First-principles data

With DFT (LDA), we obtain for Al₂SeSI₂ in P1̄ (remark: doubtful: it relaxed to a cell whose proportions differ from the given one's by over 8%) a lowest zone-center optical phonon frequency (negative if imaginary) of 26.94 cm^-1.
Calculations on TiZnIn₂ in P4/mmm with hybrid DFT (HSE06) (remark: doubtful: differences from other cells or methods may come from unequal k-meshes, smearings or other settings) yield a K0 of 93 GPa.